We ran PBEsol ΔSCF on r2SCAN+rVV10 geometries on a C atom (bonded to 2 H and 2 C) of intact adsorbed (2,4-dimethylpentadienyl)(ethylcyclopentadienyl)ruthenium on dried non-crystalline SiO2 with strained, surface-exposed Si and free OH at an areal density of 1.4 nm⁻² (at a coverage of 0.69/nm²) (remark: not checked against measurements; one small patch, and a learned potential made the glass; the surface is metastable, as it has a lower form) and found that its core-level C 1s binding-energy shift (relative to C bonded to 2 H and 2 C in gaseous Ru(EtCp)(dmpd)) is 1.65 eV.